DFT results

Within r2SCAN+rVV10 with HSE06 band edges, orthorhombic Cu2SnTe3(010)/tetragonal Cu2CdGeTe4(110) (remark: this method failed a lab check: a barrier's change between two metals on one substrate) is found to have an n-SBH of 0.0385 eV and a p-SBH of 0.487 eV. Within r2SCAN+rVV10, Fm-3m Al(100) on I41/a SrMoO4(001) is found to have a minimum distance across the interface d_min of 1.83 Å and an interface dipole of 0.912 eV. Within r2SCAN+rVV10 with HSE06 band edges, the cubic CdS(110)/orthorhombic Si2CN4(100) heterointerface is found to have a valence band offset Ev(CdS) − Ev(Si2CN4) of 0.729 eV and a conduction band offset Ec(CdS) − Ec(Si2CN4) of -2.93 eV. HgMgSe2 (Pmn21) was studied in HSE, where its theoretical energy band gap equals 1.29 eV.